* Al$_4$InAsSb$_4$ (R3m), uniaxial strain ε = +1.5% along [11$\bar{2}$0]: CHGNet 0.3.0 (machine-learned potential) elastic strain energy 0.341 meV/atom, uniaxial stress σ (positive in tension) 0.304 GPa
* hafnium trisulphide (P2$_1$/m), shear strain of +1.8% between the [100] and [010] directions: MACE-MPA-0+D3(BJ) (machine-learned potential) elastic strain energy 0.692 meV/atom, shear stress σ$_s$ 0.624 GPa
* Al$_3$InPSb$_3$ (R3m), uniaxial strain ε = -1% along [11$\bar{2}$0]: LDA elastic strain energy 0.732 meV/atom, uniaxial stress σ (positive in tension) -0.854 GPa
* magnesium telluride (R$\bar{3}$m), uniaxial strain ε = +1% along [11$\bar{2}$0]: vdW-DF elastic strain energy 0.404 meV/atom, uniaxial stress σ (positive in tension) 0.328 GPa
* scandium aluminum nitride Sc$_3$AlN$_4$ (Pm$\bar{3}$m), ε$_{biax}$ = +1.5% in the (001) plane: PET-OMat-S (machine-learned potential) elastic strain energy 6.083 meV/atom, mean in-plane normal stress in the tension-positive convention 5.760 GPa
* zinc-blende InP (F-43m), -2.25% biaxial strain in the (110) plane: Vashishta (force field) elastic strain energy 9.817 meV/atom, mean in-plane normal stress in the tension-positive convention -2.743 GPa
* silver zinc phosphate (I$\bar{4}$), ε$_{biax}$ = -0.8% in the (001) plane: r2SCAN elastic strain energy 0.297 meV/atom, mean in-plane normal stress in the tension-positive convention -0.415 GPa
* chalcopyrite BeGeN$_2$, ε$_{biax}$ = +0.8% in the (100) plane: TM (remark: doubtful: the cell isn't fully relaxed) elastic strain energy 1.158 meV/atom, mean in-plane normal stress in the tension-positive convention 2.740 GPa
* calcium zirconium lead oxide CaZrPbO$_5$ (P$\bar{1}$), uniaxial strain ε = +1.2% along [100]: r2SCAN+rVV10 elastic strain energy 0.893 meV/atom, uniaxial stress σ (positive in tension) 1.708 GPa
* GaIn3As4 (P-3m1), +4.5% shear strain between [1-100] and [0001]: HSE06 elastic strain energy 2.650 meV/atom, shear stress σ$_s$ 0.814 GPa
* low quartz (silicon(IV) oxide), ε$_{biax}$ = -1% in the (0001) plane: PET-OMAD-S (machine-learned potential) elastic strain energy 0.667 meV/atom, mean in-plane normal stress in the tension-positive convention -0.825 GPa
* Rh3Pt3Au2Zn4 (I4/mmm), -1.6% uniaxial strain along [001]: SevenNet-0 (machine-learned potential) elastic strain energy 0.253 meV/atom, uniaxial stress σ (positive in tension) -0.341 GPa
* AlIn$_2$BAs$_4$ (Amm2), biaxially strained by +2.25% in the (001) plane, cell otherwise fixed: LDA elastic strain energy 10.65 meV/atom, mean in-plane normal stress in the tension-positive convention 3.317 GPa
* hexagonal-diamond germanium (P6$_3$/mmc), ε$_{biax}$ = +1.2% in the (11$\bar{2}$0) plane: r2SCAN elastic strain energy 3.477 meV/atom, mean in-plane normal stress in the tension-positive convention 1.925 GPa
* PbHfSe$_3$Te (P3m1), ε$_{biax}$ = +2.4% in the (0001) plane: HSE06+D3(BJ) elastic strain energy 9.980 meV/atom, mean in-plane normal stress in the tension-positive convention 2.402 GPa
* In$_6$PSb$_5$ (C222), shear strain of +6.75% between the [100] and [010] directions: r2SCAN elastic strain energy 14.67 meV/atom, shear stress σ$_s$ 2.090 GPa
* 3R-molybdenum(IV) selenide (R3m), uniaxial strain ε = -2% along [11$\bar{2}$0]: LDA elastic strain energy 4.578 meV/atom, uniaxial stress σ (positive in tension) -3.819 GPa
* antiperovskite ZnNi$_3$C, biaxially strained by +1.6% in the (001) plane, cell otherwise fixed: CHGNet 0.3.0 (machine-learned potential) elastic strain energy 7.885 meV/atom, mean in-plane normal stress in the tension-positive convention 6.431 GPa
* B$_2$AsSb (R3m), ε$_{biax}$ = +2.4% in the (0001) plane: PBEsol+D3 elastic strain energy 15.71 meV/atom, mean in-plane normal stress in the tension-positive convention 6.664 GPa
* ZnCdGa4O8 (C2/m), +2.4% shear strain between [001] and [010]: PBEsol elastic strain energy 0.964 meV/atom, shear stress σ$_s$ 1.185 GPa
* aluminium thiophosphate (I$\bar{4}$), ε$_{biax}$ = -3% in the (001) plane: r2SCAN elastic strain energy 3.265 meV/atom, mean in-plane normal stress in the tension-positive convention -0.728 GPa
* In$_2$BiSbTe$_6$ (Pm), biaxially strained by +3% in the (001) plane, cell otherwise fixed: rVV10 (remark: doubtful: two programs disagree under rVV10) elastic strain energy 14.68 meV/atom
* Al$_2$PBi (I$\bar{4}$2d), under uniaxial strain of +3% in the [001] direction, other dimensions fixed: PBEsol elastic strain energy 6.278 meV/atom, uniaxial stress σ (positive in tension) 2.626 GPa
* tungstia (P$\bar{4}$2$_1$m), ε$_{biax}$ = -0.75% in the (001) plane: MACE-MPA-0 (machine-learned potential) elastic strain energy 1.386 meV/atom, mean in-plane normal stress in the tension-positive convention -2.613 GPa
* Ge$_4$SnSSe$_4$ (R3m), uniaxial strain ε = +2.25% along [1$\bar{1}$00]: r2SCAN elastic strain energy 1.896 meV/atom, uniaxial stress σ (positive in tension) 1.070 GPa
* wurtzite indium monoantimonide, shear strain of +4.5% between the [0001] and [1$\bar{1}$00] directions: PBEsol+D3(BJ) elastic strain energy 3.288 meV/atom, shear stress σ$_s$ 0.712 GPa
* Mg2Si (Fm-3m), +1% uniaxial strain along [111]: r2SCAN elastic strain energy 0.765 meV/atom, uniaxial stress σ (positive in tension) 1.154 GPa
* Sn$_3$Si$_2$Ge (Imm2), ε$_{biax}$ = -1.5% in the (001) plane: PBEsol elastic strain energy 3.959 meV/atom, mean in-plane normal stress in the tension-positive convention -1.573 GPa
* Mg$_4$TeSe$_3$ (Pm$\bar{3}$m), biaxially strained by +2% in the (111) plane, cell otherwise fixed: PET-OMat-S (machine-learned potential) elastic strain energy 7.389 meV/atom, mean in-plane normal stress in the tension-positive convention 2.512 GPa
* AlB$_2$N$_3$ (I$\bar{4}$m2), ε$_{biax}$ = +0.75% in the (110) plane: SevenNet-0 (machine-learned potential) elastic strain energy 1.181 meV/atom, mean in-plane normal stress in the tension-positive convention 3.400 GPa
* silver arsenide Ag$_3$As$_{11}$ (Cm), biaxially strained by +2% in the (001) plane, cell otherwise fixed: PBEsol elastic strain energy 5.684 meV/atom
* tricalcium tungstate (P2$_1$/c), shear strain of +1.5% between the [100] and [010] directions: r2SCAN elastic strain energy 0.657 meV/atom, shear stress σ$_s$ 1.092 GPa